Relaxed structures from a DFT study of NH2 adsorbed on Si-terminated Mo5Si3(110)

They can include metastable forms and reference structures, such as a clean host or a free molecule. Learned potentials proposed many of the starting structures, and made any amorphous part.

A slab (H2Mo30NSi24), relaxed in rev-vdW-DF2 with the first 21 atoms held:
57
Lattice="10.0396 0 0 -0.743 10.012 0 0 0 22.5" pbc="T T F"
Si 9.141 0.834 6
Si 7.344 2.503 6
Si 5.547 4.172 6
Si 3.75 5.84 6
Si 1.953 7.509 6
Si 0.156 9.178 6
Mo 6.842 0.161 7.01
Mo 1.4 1.508 7.01
Mo 3.248 3.498 7.01
Mo 7.846 4.845 7.01
Mo -0.346 6.835 7.01
Mo 4.251 8.183 7.01
Si 4.121 0.834 7.129
Si 0.527 4.172 7.129
Si 6.973 7.509 7.129
Mo 8.93 2.409 8.058
Mo 5.758 2.597 8.058
Mo 5.335 5.746 8.058
Mo 2.164 5.935 8.058
Mo 1.741 9.083 8.058
Mo 8.61 9.272 8.058
Mo 5.007 0.012 9.408
Si 0.78 0.84 9.395
Si 7.47 0.837 9.382
Mo 3.231 1.661 9.447
Mo 1.417 3.345 9.447
Si 3.868 4.166 9.395
Si 7.218 4.169 9.382
Mo -0.359 4.994 9.408
Mo 7.853 6.691 9.429
Si 0.281 7.511 9.382
Si 3.624 7.507 9.382
Mo 6.091 8.327 9.429
Mo 8.967 2.409 10.739
Mo 5.721 2.597 10.739
Mo 5.335 5.746 10.726
Mo 2.166 5.898 10.739
Mo 1.739 9.12 10.739
Mo 8.609 9.272 10.726
Mo 6.849 0.152 11.733
Mo 7.839 4.853 11.733
Mo -0.355 6.841 11.733
Mo 4.26 8.177 11.733
Si 4.201 0.761 11.77
Si 0.447 4.246 11.77
Si 6.972 7.509 11.84
Mo 1.429 1.538 11.894
Mo 3.22 3.468 11.894
Si 7.344 2.503 12.741
Si 1.952 7.509 12.741
Si 9.122 0.826 12.773
Si 5.566 4.18 12.773
Si 3.756 5.861 12.773
Si 0.149 9.158 12.773
N 2.324 2.503 13.591
H 2.931 1.94 14.192
H 1.716 3.066 14.191

A slab (H2Mo30NSi24), relaxed in rev-vdW-DF2 with the first 21 atoms held:
57
Lattice="10.0396 0 0 -0.743 10.012 0 0 0 22.5" pbc="T T F"
Si 9.141 0.834 6
Si 7.344 2.503 6
Si 5.547 4.172 6
Si 3.75 5.84 6
Si 1.953 7.509 6
Si 0.156 9.178 6
Mo 6.842 0.161 7.01
Mo 1.4 1.508 7.01
Mo 3.248 3.498 7.01
Mo 7.846 4.845 7.01
Mo -0.346 6.835 7.01
Mo 4.251 8.183 7.01
Si 4.121 0.834 7.129
Si 0.527 4.172 7.129
Si 6.973 7.509 7.129
Mo 8.93 2.409 8.058
Mo 5.758 2.597 8.058
Mo 5.335 5.746 8.058
Mo 2.164 5.935 8.058
Mo 1.741 9.083 8.058
Mo 8.61 9.272 8.058
Mo 5.006 0.018 9.426
Si 0.762 0.835 9.373
Si 7.453 0.828 9.404
Mo 3.239 1.661 9.42
Mo 1.407 3.357 9.428
Si 3.875 4.182 9.382
Si 7.223 4.172 9.389
Mo -0.357 4.991 9.434
Mo 7.853 6.696 9.43
Si 0.273 7.507 9.381
Si 3.623 7.515 9.38
Mo 6.089 8.326 9.422
Mo 8.936 2.416 10.746
Mo 5.743 2.596 10.743
Mo 5.359 5.79 10.732
Mo 2.148 5.922 10.729
Mo 1.754 9.1 10.707
Mo 8.569 9.263 10.737
Mo 1.45 1.523 11.695
Mo 3.247 3.506 11.732
Mo -0.365 6.821 11.743
Mo 4.263 8.21 11.735
Mo 6.81 0.17 11.826
Si 4.115 0.836 11.796
Si 0.539 4.165 11.842
Mo 7.878 4.913 11.752
Si 6.958 7.544 11.852
Si 5.55 4.235 12.734
Si 1.957 7.526 12.748
Si 0.168 9.179 12.732
Si 9.238 0.845 12.757
Si 7.364 2.601 12.787
Si 3.741 5.86 12.755
N 6.59 1.329 13.846
H 5.615 1.507 14.117
H 7.122 0.961 14.637
